Computed values

r2SCAN gives substitutional Gd on the Zr site (Gd_{Zr}) in zirconia (space group No. 29) a Bader charge of the Gd atom (defect charge +1) of 2.19 e and a Bader charge of the Gd atom (defect charge -1) of 2.20 e.
r2SCAN predicts that substitutional Gd on the Ta site (Gd_{Ta}) in B-tantalum pentoxide has a Bader charge of the Gd atom (defect charge 0) of 2.24 e and a Bader charge of the Gd atom (defect charge -2) of 2.24 e.
r2SCAN gives substitutional Gd on the Zr site (Gd_{Zr}) in zircon (ZrSiO4) a Bader charge of the Gd atom (defect charge -1) of 2.27 e.
r2SCAN predicts that a Gd substitutional (Gd_{C}) in diamond (carbon) has a Bader charge of the Gd atom (defect charge +2) of 1.57 e, a Bader charge of the Gd atom (defect charge 0) of 1.51 e and a Bader charge of the Gd atom (defect charge -1) of 1.43 e.
r2SCAN gives Gd on Ti's site in anatase TiO2 (space group I41/amd) (remark: this charge state isn't settled) a Bader charge of the Gd atom (defect charge +3) of 2.23 e, a Bader charge of the Gd atom (defect charge +2) of 2.21 e and a Bader charge of the Gd atom (defect charge +1) of 2.21 e.
r2SCAN gives Gd on Y's site in cubic Y2O3 (space group Ia-3) (on the 24d site with 6 O neighbours at a mean 2.28 Å) (remark: this charge state isn't settled; may be far off, from a poor partition) a Bader charge of the Gd atom (defect charge +2) of 2.12 e and a Bader charge of the Gd atom (defect charge -1) of 2.04 e.
r2SCAN predicts that Gd on Ga's site in CuAu-ordered GaAlAs2 (space group P-4m2) (an ordered alloy) has a Bader charge of the Gd atom (defect charge 0) of 1.67 e.